Simulation summary

| crystal | space group | theory | result |
|---|---|---|---|
| SrCuTeO6 | P-31m | SevenNet-l3i5 (machine-learned potential) | Voigt–Reuss–Hill shear modulus 20.36 GPa; E_VRH 54.77 GPa; ω_max(Γ) of the simulation cell 599.7 cm-1; energy relative to the P312 ordering 222.7 meV per atom; ν (Hill average) 0.345; longitudinal sound velocity vl (polycrystalline) 4.244 km s⁻¹ |
| Ba3Sr3Pb2SbGe3 | C2 | MS-B86bl | D(E) averaged from about 0.4 eV below to about 0.4 eV above EF 0.517 states/eV per atom |